First-principles data

| crystal | method | segregation energy ΔE_seg vs. bulk [eV] | change in electron Schottky barrier height [eV] | change in volume relative to the undoped structure [Å3] |
|---|---|---|---|---|
| Se substituting for Si in the amorphous Ti0.50(Si,Ge)0.50 contact film on Si0.5Ge0.5 (site 6 with 2 Ti, 2 Ge and 1 Si neighbors, wide sample 6) | r2SCAN (VASP, relaxed) | -2.84 | -0.019 | -1.79 |
| substitutional C on Ge site 4, coordinated by 2 Ti, 2 Ge and 1 Si, in atomic layer 1 of the Si0.5Ge0.5/amorphous Ti0.33(Si,Ge)0.67 interface (sample 2) | r2SCAN (VASP, relaxed) | 0.854 | -0.118 | -18.5 |